Calculations on a Mn atom occupying a Si lattice site (Mn<sub>Si</sub>) in barium metasilicate (BaSiO<sub>3</sub>) in P2<sub>1</sub>2<sub>1</sub>2<sub>1</sub> with the study of a defect (r²SCAN, against HSE06's band edges) yield a defect formation energy at mid-gap under the most favorable growth conditions of 1.50 eV. Calculations on a He interstitial (He<sub>i</sub>) in Ir<sub>3</sub>Si<sub>5</sub> in P2<sub>1</sub>/c with the study of a defect (r²SCAN, against HSE06's band edges) yield a defect formation energy at mid-gap under the most favorable growth conditions of 1.82 eV and an interstitial formation energy at mid-gap (elemental reference) of 1.82 eV. Calculations on a H interstitial (H<sub>i</sub>) in Sr<sub>3</sub>B<sub>2</sub>N<sub>4</sub> in Pm-3m with the study of a defect (r²SCAN+rVV10, against HSE06's band edges) yield a defect formation energy at mid-gap under the most favorable growth conditions of 0.54 eV. Calculations on an O interstitial (O<sub>i</sub>) in stannite Cu<sub>2</sub>HgSnSe<sub>4</sub> in I-42m with the study of a defect (r²SCAN, against HSE06's band edges) yield a defect formation energy at mid-gap under the most favorable growth conditions of 2.40 eV and an interstitial formation energy at mid-gap (elemental reference) of -0.13 eV. Calculations on a Ni interstitial (Ni<sub>i</sub>) in Cd<sub>2</sub>Ge<sub>2</sub>AsP<sub>3</sub> in C2 with the study of a defect (r²SCAN, against HSE06's band edges) yield a defect formation energy at mid-gap under the most favorable growth conditions of 1.71 eV and an interstitial formation energy at mid-gap (elemental reference) of 0.97 eV. Calculations on a Fe atom occupying a Ge lattice site (Fe<sub>Ge</sub>) in chalcopyrite magnesium germanium arsenide with the study of a defect (r²SCAN, against HSE06's band edges) yield a defect formation energy at mid-gap under the most favorable growth conditions of 1.24 eV. Calculations on a Ni atom occupying a Ge lattice site (Ni<sub>Ge</sub>) in ZnBeGe<sub>2</sub>N<sub>4</sub> in I-4 with the study of a defect (r²SCAN, against HSE06's band edges) yield a defect formation energy at mid-gap under the most favorable growth conditions of 4.08 eV and a ΔH<sub>f</sub> of the defect at E<sub>F</sub> = E<sub>VBM</sub> + E<sub>g</sub>/2 on its energetically preferred site, in its most favorable growth limit of 3.98 eV. Calculations on a P interstitial (P<sub>i</sub>) in orthorhombic tin tungstate with the study of a defect (r²SCAN, against HSE06's band edges) yield a defect formation energy at mid-gap under the most favorable growth conditions of 1.38 eV and an interstitial formation energy at mid-gap (elemental reference) of -0.36 eV. Calculations on a Ge atom occupying an As lattice site (Ge<sub>As</sub>) in SbAsS<sub>3</sub> in Pnma with the study of a defect (r²SCAN+rVV10, against HSE06's band edges) yield a defect formation energy at mid-gap under the most favorable growth conditions of 0.39 eV. With the study of a defect (r²SCAN+rVV10, against HSE06's band edges), we obtain for a Ru atom occupying a vanadium lattice site (Ru<sub>V</sub>) in vanadium pentoxide (V<sub>2</sub>O<sub>5</sub>) in Pnma a defect formation energy at mid-gap under the most favorable growth conditions of 0.98 eV. With the study of a defect (r²SCAN+rVV10, against HSE06's band edges), we obtain for Pd on Ag's site in CsAgPSe3 in P21/c a defect formation energy at mid-gap under the most favorable growth conditions of 0.97 eV. With the study of a defect (r²SCAN+rVV10, against HSE06's band edges), we obtain for interstitial Co in Bi4As2S3 in P-3m1 a defect formation energy at mid-gap under the most favorable growth conditions of 1.24 eV and an interstitial formation energy at mid-gap (elemental reference) of 0.30 eV. With the study of a defect (r²SCAN, against HSE06's band edges), we obtain for a N interstitial (N<sub>i</sub>) in Ag<sub>2</sub>CuPS<sub>4</sub> in I-4 a defect formation energy at mid-gap under the most favorable growth conditions of 3.05 eV and an interstitial formation energy at mid-gap (elemental reference) of 2.02 eV. Calculations on Ni on Al's site in In7AlSb8 in F-43m with the study of a defect (r²SCAN+rVV10, against HSE06's band edges) yield a defect formation energy at mid-gap under the most favorable growth conditions of 1.87 eV and a ΔH<sub>f</sub> of the defect at E<sub>F</sub> = E<sub>VBM</sub> + E<sub>g</sub>/2 on its energetically preferred site, in its most favorable growth limit of 1.87 eV. Calculations on a Ni atom occupying a Si lattice site (Ni<sub>Si</sub>) in 24R-silicon carbide with the study of a defect (r²SCAN, against HSE06's band edges) yield a defect formation energy at mid-gap under the most favorable growth conditions of 4.29 eV. Calculations on interstitial Ag in chalcopyrite CuInSe2 in I-42d with the study of a defect (r²SCAN, against HSE06's band edges) yield a defect formation energy at mid-gap under the most favorable growth conditions of 1.15 eV and an interstitial formation energy at mid-gap (elemental reference) of 1.15 eV. With the study of a defect (r²SCAN+rVV10, against HSE06's band edges), we obtain for a Ti atom occupying a Mo lattice site (Ti<sub>Mo</sub>) in molybdenum disulfide (MoS<sub>2</sub>) in P6<sub>3</sub>/mmc a defect formation energy at mid-gap under the most favorable growth conditions of 0.72 eV. With the study of a defect (r²SCAN, against HSE06's band edges), we obtain for a vanadium atom occupying a Sc lattice site in scandium(III) sulfide (Sc<sub>2</sub>S<sub>3</sub>) in Fddd a defect formation energy at mid-gap under the most favorable growth conditions of 0.40 eV. Calculations on an O interstitial (O<sub>i</sub>) in Ba<sub>2</sub>ZnO<sub>3</sub> in C2/c with the study of a defect (r²SCAN, against HSE06's band edges) yield a defect formation energy at mid-gap under the most favorable growth conditions of 1.22 eV and an interstitial formation energy at mid-gap (elemental reference) of 0.12 eV. Calculations on Cr on Y's site in Y3ScO6 in Ia-3 with the study of a defect (r²SCAN, against HSE06's band edges) yield a defect formation energy at mid-gap under the most favorable growth conditions of 1.46 eV. Calculations on a Ru atom occupying a Ti lattice site (Ru<sub>Ti</sub>) in Ti<sub>9</sub>SnO<sub>20</sub> in C2/m with the study of a defect (r²SCAN, against HSE06's band edges) yield a defect formation energy at mid-gap under the most favorable growth conditions of 0.25 eV. Calculations on a Li atom occupying a Zn lattice site (Li<sub>Zn</sub>) in zinc silicate (Zn<sub>2</sub>SiO<sub>4</sub>) in Pbca with the study of a defect (r²SCAN, against HSE06's band edges, with one trapped carrier's self-interaction removed) yield a defect formation energy at mid-gap under the most favorable growth conditions of 0.92 eV. Calculations on an As interstitial (As<sub>i</sub>) in La<sub>3</sub>YO<sub>6</sub> in R-3 with the study of a defect (r²SCAN, against HSE06's band edges) yield a defect formation energy at mid-gap under the most favorable growth conditions of 3.16 eV and an interstitial formation energy at mid-gap (elemental reference) of 3.16 eV. Calculations on a Sb atom occupying a Mo lattice site (Sb<sub>Mo</sub>) in Nb<sub>2</sub>MoO<sub>8</sub> in P1 with the study of a defect (r²SCAN, against HSE06's band edges) yield a defect formation energy at mid-gap under the most favorable growth conditions of 1.80 eV. Calculations on a Ca atom occupying a Ga lattice site (Ca<sub>Ga</sub>) in Ga<sub>7</sub>Te<sub>10</sub> in R32 with the study of a defect (r²SCAN+rVV10, against HSE06's band edges) yield a defect formation energy at mid-gap under the most favorable growth conditions of 0.89 eV. With the study of a defect (r²SCAN+rVV10, against HSE06's band edges), we obtain for a N atom occupying an O lattice site (N<sub>O</sub>) in KNaO in P4/nmm a defect formation energy at mid-gap under the most favorable growth conditions of 2.52 eV. Calculations on Mn on Ga's site in ZnInGaO4 in R3m with the study of a defect (r²SCAN, against HSE06's band edges) yield a defect formation energy at mid-gap under the most favorable growth conditions of -0.15 eV. With the study of a defect (r²SCAN, against HSE06's band edges), we obtain for C on N's site in GaAl3N4 in Pm a defect formation energy at mid-gap under the most favorable growth conditions of 2.70 eV. With the study of a defect (r²SCAN, against HSE06's band edges, with one trapped carrier's self-interaction removed), we obtain for a Rb atom occupying a Ba lattice site (Rb<sub>Ba</sub>) in BaSr<sub>2</sub>O<sub>3</sub> in P-3m1 a defect formation energy at mid-gap under the most favorable growth conditions of -0.61 eV and a ΔH<sub>f</sub> of the defect at E<sub>F</sub> = E<sub>VBM</sub> + E<sub>g</sub>/2 on its energetically preferred site, in its most favorable growth limit of -0.61 eV. With the study of a defect (r²SCAN+rVV10, against HSE06's band edges), we obtain for a P interstitial (P<sub>i</sub>) in In<sub>2</sub>SbAs in P-4m2 a defect formation energy at mid-gap under the most favorable growth conditions of 2.44 eV and an interstitial formation energy at mid-gap (elemental reference) of 2.14 eV. Calculations on Zn on Sb's site in La3Sb5O12 in I-43m with the study of a defect (r²SCAN, against HSE06's band edges) yield a defect formation energy at mid-gap under the most favorable growth conditions of 0.72 eV and a ΔH<sub>f</sub> of the defect at E<sub>F</sub> = E<sub>VBM</sub> + E<sub>g</sub>/2 on its energetically preferred site, in its most favorable growth limit of 0.72 eV. Calculations on a Zn atom occupying an Al lattice site (Zn<sub>Al</sub>) in Al<sub>4</sub>Sb<sub>3</sub>As in P-43m with the study of a defect (r²SCAN+rVV10, against HSE06's band edges) yield a defect formation energy at mid-gap under the most favorable growth conditions of 0.12 eV.